First-principles data

InGaZnO4 [P2/m], W on In's site next to interstitial F, Ga and Zn ordered in rows, charge +2, on the In site with 6 O at 2.17 to 2.23 Å, atom: O with 1 W at 1.75 Å, 1 Zn at 2.08 Å and 1 F at 2.24 Å, 1.8 Å from the defect
functional: PBEsol ΔSCF on r²SCAN geometries
remark: such values missed their lab check
core-level O 1s binding-energy shift (relative to the same site in the perfect crystal): 1.11 eV
core-level O 1s binding-energy shift (relative to the mean over O's sites in the perfect crystal): 0.88 eV